First-principles data

Within r²SCAN, tetragonal Ta2MnRu3 (No. 123) is found to have a sizes of spin moments (with spin-orbit coupling, Mn) of 4.01 μB.
Within r²SCAN, rhombohedral Mg2GaCr3S8 (No. 166) is found to have a magnetic moment of 0.00 μB per atom.
rhombohedral Y2Ni15Zn2 (No. 166) was studied in r²SCAN, where its log moment slope with log volume equals 2.10 and its hydrostatic bulk modulus equals 167 GPa.
Ca10(AsO4)6S (P-3) was studied in r²SCAN, where its quadrupole coupling size (S) equals 5.38 MHz and its highest NQR line (S) equals 2.69 MHz.
tetragonal SrAu2GaAl (No. 129) was studied in r²SCAN, where its volume equals 21.3 Å³ per atom.
C26H31N3O6 (P1) was studied in r2SCAN+rVV10, where its electron density of states mass equals 9.7 m_e, its effective density of conduction states at 300 K equals 7.5e+20 per cm³, its distance to the next conduction band equals 0.95 eV, its hole mass equals 19 m_e, its hole density of states mass equals 8.9 m_e and its effective density of valence states at 300 K equals 6.7e+20 per cm³.
Within r2SCAN+rVV10, tetragonal Ca8As5Br (No. 82) is found to have an electron density of states mass of 2.6 m_e, an effective density of conduction states at 300 K of 1e+20 per cm³, a distance to the next conduction band of 0.04 eV, a hole mass of 0.66 m_e, a hole density of states mass of 1.0 m_e and an effective density of valence states at 300 K of 2.7e+19 per cm³.
Within r2SCAN+U, orthorhombic Ga2VO4 (No. 74) is found to have a shear modulus of 83.4 GPa, a Young's modulus of 220 GPa, a Poisson ratio of 0.32, a density of 5.78 g/cm³, a hydrostatic bulk modulus of 198 GPa and a universal anisotropy index of 0.17.